Computed values

| compound | system | functional | remark | net Al GPC at 100 °C [atoms/nm²] | net Ni GPC at 100 °C [atoms/nm²] |
|---|---|---|---|---|---|
| thermal ALD of NiAl on Al-terminated NiAl(100) from NiCp(NO), then Al(CH3CH(CH2)CH3)3 | doses: 10 Pa for 2 s then 100 Pa for 10 s, with 5 s purges | a mean-field microkinetic model on optB88-vdW//rev-vdW-DF2 (worse than guessing on published processes) | this model missed its lab check; growth from the precursor alone may be false; the precursor already loosens a ligand as it lands; the model has no sink for the precursor's carbon, so any that stays limits growth; saturation is unsure, as dense layers rebuild the surface; no growth of NiAl, with solid AlN favoured; that may be false, as this functional puts deposition too far uphill; the co-reactant alone keeps depositing its own metal | 0.00 | 0.00 |